Calculated properties

Lu5Tl3 (P63/mcm, hexagonal), neutral Tl monovacancy, in the thallium-rich limit, using a cell of 32 atoms by GAM (remark: doubtful: it includes the strain energy of another functional's geometry) → ΔEf 1.83 eV
ScNbRuRh (F-43m, cubic), neutral Ru monovacancy, 32-atom supercell, elemental reference states by LDA (remark: doubtful: it includes the strain energy of another functional's geometry) → ΔEf 1.71 eV
Ga2AlBAs4 (Cm), neutral As vacancy (site 4 of 4), 48-atom cell, from the pure elements by r2SCAN → ΔEf 3.85 eV
Mo2SSe2Te (P-6m2), neutral S vacancy, 36-atom cell, from the pure elements by rVV10 (remark: doubtful) → ΔEf 3.35 eV
TaPt3Se8 (P-3m1, trigonal), neutral Pt monovacancy (site 1 of 2), 36-atom supercell, elemental reference states by r2SCAN+rVV10 → ΔEf 3.77 eV
ScFe4Si2 (P42/mnm, tetragonal), neutral Fe monovacancy, 28-atom supercell, elemental reference states by MACE-MPA-0 (machine-learned potential) → ΔEf 1.51 eV
KLi6IrO6 (R-3m, rhombohedral), neutral Li monovacancy, 28-atom supercell, elemental reference states by PBEsol → ΔEf 2.52 eV
Ti5Ge2Si (Fmmm), neutral Ti vacancy (14-fold site), 32-atom cell, from the pure elements by MACE-MPA-0 (machine-learned potential) → ΔEf 2.02 eV
CrAu2 (I4/mmm, tetragonal), neutral Au monovacancy, in the gold-rich limit, using a cell of 24 atoms by PBEsol → ΔEf 1.36 eV
Ga6P3AsSb2 (P3m1, trigonal), neutral Ga monovacancy (site 4 of 6), 36-atom supercell, elemental reference states by PBEsol+D3(BJ) (remark: doubtful: it includes the strain energy of another functional's geometry) → ΔEf 4.06 eV
CaYPd6 (P-6m2, hexagonal), neutral Ca self-interstitial, 24-atom supercell, elemental reference states by SOGGA (remark: doubtful: it includes the strain energy of another functional's geometry) → ΔEf 2.08 eV
Mg2PdAu4Zn (P4/mmm, tetragonal), neutral Pd-on-Au antisite defect, 32-atom supercell, elemental reference states by HSE06 (remark: doubtful: it includes the strain energy of another functional's geometry) → ΔEf -0.57 eV
SnGeSTe (Pm, monoclinic), neutral Ge monovacancy, 32-atom supercell, elemental reference states by PBEsol → ΔEf -0.55 eV
Si5C (P2/m, monoclinic), neutral He at an interstitial site, in the carbon-rich limit, using a cell of 24 atoms by PBEsol → ΔEf 1.18 eV
ordered Hf0.25Ti0.75Zn2 (P3m1, trigonal), neutral Hf-on-Zn antisite defect (site 1 of 4), 36-atom supercell, elemental reference states by PBEsol → ΔEf 1.23 eV
K3TeH (Pm-3m), neutral K vacancy, 40-atom cell, from the pure elements by PET-OMat-S (machine-learned potential) → ΔEf 1.03 eV
Ti10NiSnSb4 (C2, monoclinic), neutral Ti monovacancy (6-fold site), 32-atom supercell, elemental reference states by optPBE-vdW (remark: doubtful: it includes the strain energy of another functional's geometry) → ΔEf 1.38 eV
Ba2Ga3Si (Fmmm), neutral Ga-on-Si antisite, 24-atom cell, from the pure elements by LDA (remark: doubtful: it includes the strain energy of another functional's geometry) → ΔEf 0.08 eV
CaMgSn6 (P4/mmm, tetragonal), neutral Ca-on-Mg antisite defect, 32-atom supercell, elemental reference states by PBEsol → ΔEf -1.69 eV
ordered Sn0.25Ge0.75O2 (C2/m, monoclinic), neutral O self-interstitial, 36-atom supercell, elemental reference states by r2SCAN+D3(BJ)-ATM → ΔEf 3.27 eV
RbLiHgF6 (P312, trigonal), neutral Hg self-interstitial, 27-atom supercell, elemental reference states by MS-B86bl (remark: doubtful: it includes the strain energy of another functional's geometry) → ΔEf -3.70 eV
BaGdCl5 (C2/c, monoclinic), neutral Cl monovacancy (site 1 of 3), 28-atom supercell, elemental reference states by PBEsol → ΔEf 2.98 eV
MnGa2S3Te (P1), neutral Ga vacancy (site 1 of 2), 35-atom cell, from the pure elements by PBEsol → ΔEf 2.66 eV
MgPt12Ga3 (P4/mmm), neutral Pt-on-Ga antisite (site 2 of 2), 32-atom cell, from the pure elements by SOGGA (remark: doubtful: it includes the strain energy of another functional's geometry) → ΔEf 2.17 eV
Hf2SnS3Se3 (P3m1, trigonal), neutral S monovacancy (site 2 of 3), 63-atom supercell, elemental reference states by r2SCAN+D3(BJ) → ΔEf 2.28 eV
Ta3W (R-3m), neutral Ta-on-W antisite, 32-atom cell, W-rich by vdW-DF-C09 (remark: doubtful: it includes the strain energy of another functional's geometry) → ΔEf 0.10 eV
Pd3Au4Cu (C2/m, monoclinic), neutral Cu monovacancy, 32-atom supercell, elemental reference states by r2SCAN+SOC (remark: doubtful: it includes the strain energy of another functional's geometry) → ΔEf 1.02 eV
HfZrMoRh (F-43m, cubic), neutral Zr monovacancy, 32-atom supercell, elemental reference states by HSE06 (remark: doubtful: it includes the strain energy of another functional's geometry) → ΔEf 5.47 eV
ZrSn3S7Te (P3m1, trigonal), neutral Sn monovacancy (site 1 of 3), 36-atom supercell, elemental reference states by SevenNet-0 (machine-learned potential) (remark: doubtful: it includes the strain energy of another functional's geometry) → ΔEf 0.72 eV
MgZn3Si2O8 (Imm2, orthorhombic), neutral O monovacancy (next to 1 Mg, 1 Si and 2 Zn), 28-atom supercell, elemental reference states by HSE06 (remark: doubtful: it includes the strain energy of another functional's geometry) → ΔEf 5.48 eV
ordered In0.25Ga0.75S (R3m, rhombohedral), neutral In monovacancy, 32-atom supercell, elemental reference states by PBEsol+D3 (remark: doubtful: it includes the strain energy of another functional's geometry) → ΔEf 3.42 eV
Pd3Au2Al (C2/m, monoclinic), neutral Au monovacancy (site 3 of 3), 36-atom supercell, elemental reference states by r2SCAN → ΔEf 1.17 eV